{"formula": "Na2 Pd1 Se2", "sg": "Cmc2_1, #36", "xc": "optB86b-vdW", "D_calc [g/cm3]": 4.60, "E_hull (compound itself excluded from the hull) [meV per atom]": -34}
{"formula": "Ce1 Ge2 Zn1", "sg": "I4/mmm, #139", "xc": "DFT-r2SCAN", "rigidity modulus [GPa]": 40, "Young's modulus E [GPa]": 99}
{"formula": "Cd1 N4 Zr6", "sg": "Cmcm, #63", "xc": "DFT-PBEsol", "D_calc [g/cm3]": 7.48, "E_hull (compound itself excluded from the hull) [meV per atom]": 57, "density of states at the Fermi energy [per eV per atom]": 0.37}
{"formula": "ZrZnGe2", "sg": "P4/nmm", "xc": "DFT-r2SCAN", "D_calc [g/cm3]": 7.28, "E_hull (compound itself excluded from the hull) [meV per atom]": 5, "atomization energy per atom [eV/atom]": 4.20, "density of states at the Fermi energy [per eV per atom]": 0.14}
{"formula": "O40 Sn15 Zn8 Zr1", "sg": "Cm, #8", "xc": "r2SCANh", "V/N [Å3/atom]": 13.0}
{"formula": "beta-AgGaO2", "xc": "DFT-r2SCAN", "clamped-ion permittivity ε∞ computed with the r2SCAN functional": 4.75}
{"formula": "BaPt5", "sg": "P6/mmm", "experiment": "density = 16.21 g/cm³ (CaCu5 type, X-ray density, X-ray powder diffraction)", "xc": "DFT-r2SCAN", "D_calc [g/cm3]": 15.91, "E_hull (compound itself excluded from the hull) [meV per atom]": -90, "atomization energy per atom [eV/atom]": 5.62, "density of states at the Fermi energy [per eV per atom]": 0.50}
{"formula": "Mo1 O6 W1", "sg": "Amm2, #38", "case": "arsenic substituting for tungsten (As_W)", "xc": "r2SCAN, against HSE06's band edges", "donor level below the CBM [eV]": 1.45, "acceptor charge transition level referenced to the VBM [eV]": 1.28, "deepest defect level measured from the nearest band edge [eV]": 1.28}
{"formula": "Ca2 Mg1 O7 Si2", "sg": "P-42_1m, #113", "case": "(001) surface", "xc": "DFT-r2SCAN", "semilocal ionization energy [eV]": 4.11, "E_vac − E_CBM (semilocal DFT) [eV]": -1.12}
{"formula": "SnB2O3F2", "sg": "P31m", "xc": "r2SCAN+rVV10", "D_calc [g/cm3]": 4.60, "E_hull (compound itself excluded from the hull) [meV per atom]": -29, "atomization energy per atom [eV/atom]": 5.82}
{"formula": "In1 Pd5 Se2", "sg": "I4/mmm, #139", "xc": "rev-vdW-DF2", "D_calc [g/cm3]": 9.12, "E_hull (compound itself excluded from the hull) [meV per atom]": 6, "density of states at the Fermi energy [per eV per atom]": 0.49}
{"formula": "O7 Tl4 V2", "sg": "P-3m1, #164", "xc": "DFT-r2SCAN", "bulk elastic modulus [GPa]": 37}
{"formula": "La1 N5 Si3", "sg": "P2_12_12_1, #19", "experiment": "Young's modulus = 246 GPa (ceramic)", "xc": "r2SCAN+rVV10", "rigidity modulus [GPa]": 103, "Young's modulus E [GPa]": 258}
{"formula": "orthorhombic perovskite NaZnF3", "case": "(010) surface, atoms: as cut", "xc": "r2SCAN+rVV10", "remark": "from the mean of two faces 1.8 eV apart", "semilocal ionization energy [eV]": 6.36, "E_vac − E_CBM (semilocal DFT) [eV]": 1.73}
{"formula": "B2 La1 Pt6", "sg": "P6/mmm, #191", "xc": "DFT-r2SCAN", "D_calc [g/cm3]": 14.54, "E_hull (compound itself excluded from the hull) [meV per atom]": -74, "atomization energy per atom [eV/atom]": 6.36, "density of states at the Fermi energy [per eV per atom]": 0.30}
{"formula": "Ta3AlB8", "sg": "P6/mmm", "xc": "DFT-r2SCAN", "formation energy [eV/atom]": -0.52}
{"formula": "In3 Pd5", "sg": "Pbam, #55", "case": "(201) surface, slab: large", "xc": "RPBE", "RPBE-calculated hydrogen adsorption energy ΔE_H* [eV]": -0.35, "RPBE-calculated sulfur adsorption energy ΔE_S* [eV]": -0.779, "RPBE adsorption energy of H relative to that of S [eV]": 0.43}
{"formula": "Cu2 O2 Sr1", "sg": "I4_1/amd, #141", "xc": "DFT-r2SCAN", "bulk elastic modulus [GPa]": 89}
{"formula": "Ba8SrAu4ZrO16", "sg": "P1", "xc": "DFT-r2SCAN", "D_calc [g/cm3]": 7.11, "E_hull (compound itself excluded from the hull) [meV per atom]": 137, "atomization energy per atom [eV/atom]": 4.92}
{"formula": "Hg1 Mg1 Te2", "sg": "R3m, #160", "case": "silver substituting for mercury (Ag_Hg)", "xc": "the study of a defect (r2SCAN+rVV10, against HSE06's band edges)", "formation energy of the defect with the Fermi level at mid-gap, under growth conditions that favour it [eV]": 0.45, "defect formation energy at mid-gap on the lowest-energy site under the most favorable growth conditions [eV]": 0.45}
{"formula": "Be1 Hg3 Te4", "sg": "I-42m, #121", "xc": "DFT-HSE06", "calculated smallest direct gap [eV]": 0.80, "calculated SOC-corrected band gap [eV]": 0.50}
{"formula": "perovskite CaMnO3", "sg": "Pnma, #62", "case": "(001) surface", "xc": "r2SCAN+U+rVV10", "specific surface energy [J/m2]": 1.64}
{"formula": "N1 O1 Ti8", "sg": "P4/mmm, #123", "xc": "DFT-r2SCAN", "D_calc [g/cm3]": 4.81, "E_hull (compound itself excluded from the hull) [meV per atom]": 108, "atomization energy per atom [eV/atom]": 5.45, "density of states at the Fermi energy [per eV per atom]": 1.07}
{"formula": "Cd1 Ge1 Mg1", "sg": "P-62m, #189", "xc": "DFT-r2SCAN", "rigidity modulus [GPa]": 19, "Young's modulus E [GPa]": 52}
{"formula": "Au3 Ca4 Ga1", "sg": "Pmm2, #25", "case": "(001) surface", "xc": "the study of adsorption in HSE06 (starting from r2SCAN's structures)", "remark": "on one of two sides that nearly tie", "Ead of H using HSE06 [eV]": -0.257, "HSE06 adsorption energy difference E_ads(H) − E_ads(CO) [eV]": 0.42}
{"formula": "Se2 V1", "sg": "P6_3/mmc, #194", "xc": "r2SCAN+rVV10", "D_calc [g/cm3]": 5.64, "E_hull (compound itself excluded from the hull) [meV per atom]": 10, "atomization energy per atom [eV/atom]": 4.29, "density of states at the Fermi energy [per eV per atom]": 0.22}
{"formula": "La1 Li1 Tl1", "sg": "P-62m, #189", "xc": "DFT-r2SCAN", "D_calc [g/cm3]": 7.01, "E_hull (compound itself excluded from the hull) [meV per atom]": 2, "atomization energy per atom [eV/atom]": 2.94, "density of states at the Fermi energy [per eV per atom]": 0.92}
{"formula": "Bi4 Nd3 Ni3", "sg": "I-43d, #220", "case": "(111) surface, nonmagnetic calculation", "xc": "DFT-r2SCAN", "specific surface energy [J/m2]": 1.00}
{"formula": "Al8 Cr4 Sm1", "sg": "I4/mmm, #139", "xc": "r2SCAN+rVV10", "remark": "4f levels left out", "calculated energy gap [eV]": 0.00}
{"formula": "Hf1 Sc1 Sn1", "sg": "P4/nmm, #129", "xc": "DFT-r2SCAN", "formation energy [eV/atom]": -0.56}
{"formula": "As2 Rh3 Th1", "sg": "C2/m, #12", "case": "(001) surface", "xc": "DFT-r2SCAN", "specific surface energy [J/m2]": 1.48}
{"formula": "Be8 P16 Si4 Sn3 V1", "sg": "I-4, #82", "xc": "HSEsol", "maximum magnetic moment on an individual atom [μ_B]": 1.13, "saturation magnetic polarisation Js [T]": 0.00, "energy of the lowest non-ferromagnetic order relative to the ferromagnetic state [meV per magnetic atom]": -10}